Crystal & Space group & System & Method & Remark & Result & measured \\
\hline
ThNF & R-3m & - & r2SCAN+rVV10 & - & volume 15.5 Å³ per atom & - \\
NbGaBa$_{2}$O$_{6}$ & Fm$\bar{3}$m & - & HSE06 & - & calculated least direct gap 4.94 eV; calculated band gap with spin-orbit coupling 4.91 eV; density 6.81 g/cm³; energy above competing phases 15 meV/atom & - \\
CmTi$_{2}$O$_{6}$ & C2/m & - & r2SCAN+U & - & largest atomic moment 5.70 μB; magnetisation 0.62 T & - \\
Pd$_{2}$CaAs$_{2}$ & I4/mmm & (105)-oriented surface & r2SCAN & - & surface energy 0.70 J/m² & - \\
YReCoSi2 & P4/nmm & - & r2SCAN & - & volume 15.8 Å³ per atom & - \\
Ru$_{3}$Ta$_{2}$La & R3m & - & r2SCAN & - & shear modulus 43 GPa; Young's modulus 115 GPa & - \\
CoFeH & P2/m & - & r2SCAN & the magnetic order is undecided & magnetic moment 1.61 μB per atom & - \\
Be2GeSiN4 & I-4 & - & HSE06 & - & calculated least direct gap 4.83 eV; calculated band gap with spin-orbit coupling 4.70 eV & - \\
GaSc$_{2}$LaN$_{4}$ & I$\bar{4}$2m & - & r2SCAN & - & density 5.10 g/cm³; cohesive energy 5.57 eV/atom & - \\
V$_{2}$S$_{3}$ & P2$_{1}$/m & - & r2SCAN+rVV10 & - & density 3.88 g/cm³; energy above competing phases 19 meV/atom; cohesive energy 5.06 eV/atom & V2S3 (phase not stated): density 4.72 g/cm³ (294 K) \\
MoW & Cmme & - & PBEsol & - & shear modulus 142 GPa; Young's modulus 369 GPa & - \\
BeCu$_{2}$GeSe$_{4}$ & I$\bar{4}$ & H interstitial (H$_{\mathrm{i}}$) & r2SCAN+rVV10, against HSE06's band edges & - & formation energy of interstitial H⁺ at the valence-band top 1.25 eV & - \\